Calculations on a free-standing 0.71 nm thick (111) film of Al3Sc (Pm-3m) (3 atomic layers, with 3.5 F atoms/nm² adsorbed in an ordered layer on the top face, 300 K, current along [10-1], by projection on atomic spheres) with r2SCAN yield a proportion of the total ballistic conductance G_bal in the fluorine adlayer of 1.2 %, a ballistic conductance projected onto layer 1 from the top (Al + Sc), normalized to the total of 28.1 %, a ballistic conductance projected onto layer 2 from the top (Al + Sc), normalized to the total of 39.2 % and a ballistic conductance projected onto layer 3 from the top (Al + Sc), normalized to the total of 31.5 %.

With ωB97M-V//ωB97X-D3(BJ), we obtain for dissociative electron attachment to gas-phase PO2H yielding O⁻ and P(O)H (remark: not checked against measurements) a thermochemical threshold Eth(0 K) of 4.25 eV.

Calculations on gaseous IrO2F2 (name: difluorodioxoiridium) with ωB97M-V//ωB97X-D3(BJ) (remark: spin-contaminated) yield an anion relaxation energy (E_relaxed − E_neutral geometry) of -1.68 eV.

With HSE06 ΔSCF on r2SCAN+rVV10 geometries, we obtain for an O atom (bonded to Mo) of intact adsorbed MoOCl4 on (0001)-oriented crystalline SiO2 (α-quartz) with 9.7 geminal surface hydroxyls per nm² (θ = 0.70 nm⁻²) (remark: its lab check passed, but had no case like this; less sure, as electrons probably drifted into a level that the hole pulls down) an O 1s core ionization energy (relative to the vacuum level of the surface with no adsorbate, calibrated using one experimental peak) of 538.29 eV and an O 1s binding energy shift relative to the substrate peak of 0.31 eV.

Calculations on the reaction Zr(NMe2)4 → C8H23N4Zr* + H* (by C-H scission; Zr(NMe2)4 = tetrakis(dimethylamido)zirconium) at a full inhibitor layer of acetic acid (bound by AcOH → C2H3O2* + ½ H2; 6.7 per nm²) on clean Cu(111) surface (surface cell area 1.48 nm²) with r2SCAN+rVV10 (remark: not checked against measurements; an unconfirmed saddle; the inhibitors move aside, over an unknown barrier) yield an ETS − E(separated reactants) of 0.44 eV, an Ea from the adsorbed state of 1.04 eV and a shift of the transition-state energy by the inhibitor, inhibited less uninhibited surface, each at its best site of 1.65 eV.

Calculations on GeCl4 adsorbed on amorphous HfO2 with 6.7 OH per nm² (coverage 0.84 per nm², intact) with r2SCAN+rVV10 (remark: not checked against measurements; one small patch, and a learned potential made the glass; at best metastable, as a reacted form is lower in r2SCAN+rVV10) yield an E_ads (negative for stable adsorption) of -1.37 eV.

With transition-state theory on r2SCAN+rVV10, we obtain for the reaction NH2* + OctSH → C8H17S* + NH3 (OctSH = 1-octanethiol) on non-crystalline Si3N4 with 4.3 surface NH2 and 4.3 surface NH per square nanometer (lateral cell area 2.33 nm², under 10 Pa of gas) (remark: this method missed its lab check on sticking probabilities; its edge-sharing tetrahedra may be unusually reactive; one patch of a glass that a learned potential made; the slab has a lower form) a log10 of the site-normalized net reaction rate in s⁻¹ at 150 °C, with competing channels neglected of -5.8, a log10 of the site-normalized net reaction rate in s⁻¹ at 250 °C, with competing channels neglected of -5.3, a log10 of the site-normalized net reaction rate in s⁻¹ at 350 °C, with competing channels neglected of -5.0 and a log10 of the site-normalized net reaction rate in s⁻¹ at 450 °C, with competing channels neglected of -4.8.

Calculations on a surface O atom (bonded to H and Ga, and to Al of the adsorbate; donating an H bond to O; 0.2 Å below the adsorbate-free surface's top heavy atom) beside intact adsorbed AlEt3 on amorphous InGaZnO4 with a surface OH density of 6.9 nm⁻² (θ = 0.86 nm⁻²) with PBEsol ΔSCF on r2SCAN+rVV10 geometries (remark: its lab check passed, but had no case like this; one small patch, and a learned potential made the glass; the surface is metastable, as it has a lower form; at best metastable, as a reacted form is lower) yield an O 1s core ionization energy (relative to the vacuum level of the surface with no adsorbate, calibrated using one experimental peak) of 536.95 eV and an O 1s binding energy shift relative to the substrate peak of 2.31 eV.

Calculations on the gas-phase dissociation SeS2⁻ → SeS + S⁻ with ωB97M-V//ωB97X-D3(BJ) (remark: not checked against measurements) yield a dissociation energy D_0 of 2.85 eV.

With RPBE on rescaled rev-vdW-DF2 geometries, we obtain for a substitutional titanium impurity on a host site 2.2 Å below the stepped (211) face of iridium (remark: the same calculation in rev-vdW-DF2 missed its lab check on pure metals) a ΔE_sub (Ti from Ti(s), Ir to Ir(s)) of -2.91 eV and an energy of segregation from the corresponding site 4.6 Å deep to this site (negative if favorable) of -0.49 eV.

Calculations on the reaction Ga (adatom) + Ge (top layer) → Ga (top layer) + Ge (adatom) (an adatom's exchange into the top layer) on clean Ge(001)-2×1 (2.56 nm² cell) with transition-state theory on RPBE//r2SCAN+rVV10 (remark: not checked against measurements) yield a decadic logarithm of the kinetic constant for passing over the barrier, k in s⁻¹, at 300 °C of 6.4, a decadic logarithm of the kinetic constant for passing over the barrier, k in s⁻¹, at 400 °C of 7.4 and a decadic logarithm of the kinetic constant for passing over the barrier, k in s⁻¹, at 500 °C of 8.1.

Calculations on the point defect Mo_Ge in Ge (μ_tot(q = 0) = 2 μB, μ_tot(q = -1) = 1 μB) with HISS (remark: the spin is unsure; such barriers missed their lab check, and real ones can be far lower) yield a classical barrier to electron trapping by the defect in charge state 0, from configuration-coordinate curves of 0.00 eV and a Marcus barrier for conduction-band electron capture by the 0 charge state of 0.00 eV.

With DD-PBE0 on HSE06 geometries, we obtain for the point defect N_O in rutile O2Sn (P42/mnm) (charge +1, spin 1, about Cs symmetry, nucleus: Sn with 5 O at 2.00 to 2.07 Å and 1 N at 2.16 Å, 2.16 Å from the atom with the most spin) (remark: this charge is never the stable one) a net unpaired spin inside the atomic Voronoi polyhedron of -0.005 electrons.

Calculations on a C atom (bonded to H and 2 O) of intact adsorbed HCOOH on Ru(0001)-(2×2) with 0.25 ML of O in hcp sites (θ = 0.99 nm⁻²) with RPBE ΔSCF on r2SCAN+rVV10 geometries yield an EB(C 1s) (EF = 0, calibrated to one experimental line) of 287.28 eV.

Calculations on a surface Mo atom (bonded to 10 Mo, and to O of the adsorbate; level with the adsorbate-free surface's top heavy atom; one of 3 alike) beside intact adsorbed OH on bare Mo(110) (coverage 0.89 per nm²) with r2SCAN+rVV10 yield a lower end of the Mo–Mo bond-length range of 2.65 angstrom, a largest bond length d(Mo–Mo) of 3.15 angstrom and a Mo(surface)-O(adsorbate) bond distance of 2.22 angstrom.

With RPBE ΔSCF on r2SCAN+rVV10 geometries, we obtain for a Ta atom (bonded to 5 N) of gaseous pentakis(dimethylamido)tantalum (Ta(NMe2)5) (molecule in isolation) (remark: its lab check passed, but lacked some of these elements; less sure for a transition metal in a compound) a ΔEB(Ta 4f7/2) relative to Ta bound to 5 Cl in TaCl5(g) of -4.30 eV.